Simulation summary

Crystal & Space group & Theory & Magnetic moment per atom [Bohr magnetons per atom] \\
\hline
Ti2AlAgS6 & P-31m & r2SCAN meta-GGA & 0.00 \\